Simulation summary

chromium carbide Cr23C6 (Fm-3m), Cd-for-Cr substitution (4-fold site), substituted fraction x = 1/23 | hybrid DFT (HSE06) | mean density of states in a window of roughly ±0.4 eV centred on E_F: 0.564 states/eV per atom
Pt2NiGa intermetallic (P4/mmm) | DFT (r2SCAN) | length of lattice vector a: 3.894 Å | cell parameter along the c axis: 3.611 Å
IrO2 (P42/mnm), (101) surface, 7.7 Å film | DFT (r2SCAN) | work function: 5.3 eV
Br3ClPdTl2 (010) (Amm2), 20.2 Å thin film | mBEEF (remark: doubtful: it includes the strain energy of another functional's geometry) | E_surf: 0.2 J m-2
sodium lutetium selenide NaLuSe2 (R-3m) | HSE12 | computed energy gap: 3.1 eV
cerium rhodium germanide CeRh2Ge2 (I4/mmm), (100) slab, 4.1 Å thin film | DFT (r2SCAN) (remark: doubtful) | work function: 4.2 eV
VPt8 (I4/mmm) | MACE-MPA-0 (machine-learned potential) | cell volume per atom: 15 Å³ per atom
MoRh2Cu (I4/mmm) | MACE-MPA-0 (machine-learned potential) | formation energy per atom: -0.1 eV atom⁻¹
NbSbSi (100) (P4/nmm), 3.6 Å thin film | DFT (r2SCAN) | mean density of states in a window of roughly ±0.2 eV centred on E_F: 1.107 states/eV per atom
RhZnSb (F-43m) | DFT (PBEsol) | c44: 24.97 GPa | Poisson's ratio ν_H in the Hill approximation: 0.419 | speed of sound (longitudinal, polycrystalline): 4.188 km s⁻¹ | v_t (polycrystal): 1.565 km s⁻¹ | Debye temperature Θ_D from the average sound velocity: 200.2 K
Sr3Zn2Sn2 intermetallic (Immm), neutral native Sn interstitial, 35-atom simulation cell | r²SCAN+SOC | mean density of states in a window of roughly ±0.4 eV centred on E_F: 0.416 states/eV per atom
In5GeSeS3 (Cm) | DFT (r2SCAN) | mean density of states in a window of roughly ±0.4 eV centred on E_F: 0.242 states/eV per atom
ordered Rb0.5K0.5C (010) (Pnma), 11.4 Å thin film | DFT (PBEsol) | E_surf: 0.3 J m-2
Bi2S2Se (R-3m), ultrathin sheet, 2L | PBEsol+D3(BJ) | ionisation energy: 6.1 eV
hafnium tantalum silicide Hf2Ta3Si4 (P21/c) | DFT (PBEsol) | lowest zone-center optical phonon frequency (negative if imaginary): 100.2 1/cm
Y3CuSiSe7 (P63) | r²SCANh | computed maximum bandgap in the neighbourhood of the Fermi energy: 2.457 eV | computed electronic gap between occupied and empty levels: 2.457 eV